First-principles data

Formula, Symmetry, System, Functional, Lowest photon energy hν with α ≥ 10 μm⁻¹ [eV], Reflectance (589 nm) [%], Real refractive index (589 nm), Im(ñ) at 589 nm, Real refractive index (193 nm), Im(ñ) at 193 nm
Al₄CaBaO₈, Pm, "-2.25% (100) biaxial strain, out-of-plane dimension fixed", PBEsol, 5.511, 9.975, 1.923, 0.000, 2.258, 0.335